Computed values

Compound & Symmetry & Case & Theory & Remark & Formation energy [eV] \\
\hline
Pd3NiSi4 & Pm & neutral Si vacancy (site 3 of 4), 32-atom cell, from the pure elements & PBEsol & - & 1.15 \\
Cd6S2Se3Te & Pm & neutral S-on-Se antisite (site 3 of 3), 24-atom cell, from the pure elements & r2SCAN & - & -0.06 \\
Sr2Au4AgSn3 & P-4m2, tetragonal & neutral vacant Au site (site 2 of 3), supercell size: 30 atoms, reference: pure elements & r2SCAN+SOC & doubtful: it includes the strain energy of another functional's geometry & 0.74 \\
LuPO4 & I41/a, tetragonal & neutral Li interstitial, supercell size: 24 atoms, reference: pure elements & r2SCAN & - & 3.12 \\